DFT results

crystal  symmetry  system  functional  remark  result
Ca3NTe  R-3m  Br substituting for Te, 1 in 7  DFT-r2SCAN  doubtful: the result may have an error that comes from the set-up or the analysis  average nearest-neighbor distance at the 12-coordinate dopant site 3.393 Å
ordered GaAs0.5Sb0.5(110) surface  I-42d  8.4 Å thick film  DFT-HSE06  -  specific surface energy 0.58 J/m²